Computed values

Calculations on an In atom (neighbours O at 2.09, 2.16, 2.19 and 2.27 Å; H at 1.79 Å; nearest metal Ga at 2.99 Å; 1.79 Å from the defect) at an O vacancy holding two H (charge 0; as two H on metals; the missing O was bonded to 2 In, 1 Ga and 1 Zn; nearest metals In at 2.0 Å, Ga at 2.3 Å, In at 2.5 Å, Zn at 2.5 Å and Zn at 3.4 Å) in low-density amorphous InGaZnO₄ (4.75 g/cm³) with HSE06 ΔSCF on r²SCAN geometries (remark: not checked against measurements; a learned potential made the glass) yield an In 3d binding energy relative to the average for indium in the defect-free film of 0.23 eV.